Computed values

r²SCAN+rVV10 gives the band of the torsion of OH bonded to Si (2 modes per cell) at the reacting site after the step O-SiH2I* + H2O → O-SiH2(OH)* + HI (earlier: SiH2I2 binds at O-H and loses I as HI) on α-cristobalite SiO2(101) with 4.9 single silanols per nm² (1.6 nm² cell) (remark: the product may have lower forms; less sure, as it couples to atoms that were held) a share of the named motion in the band of 75 %.

r²SCAN+rVV10 predicts that the band of the twist of SiH2 bonded to two Si (mixed with the rock of SiH3 bonded to Si; one mode per cell) at the reacting site after the step Si2H6(g) → Si2H5* + H* (at an adatom and the nearest rest atom (bare Si and bare Si)) on clean Si(111)-2×2 with adatoms (cell area 1.5 nm²) (remark: the product may have lower forms) has a share of the named motion in the band of 62 %.